First-principles data

Q: What does SevenNet-l3i5 (machine-learned potential) give for MgV2Te4 (magnesium vanadium telluride) (No. 12)?
A: The bulk elastic modulus is 39 GPa.

Task: estimate the PET-OMat-S (machine-learned potential) result for ZrTi7N4 (zirconium titanium nitride) (No. 44).
Answer: formation enthalpy -1.33 eV atom⁻¹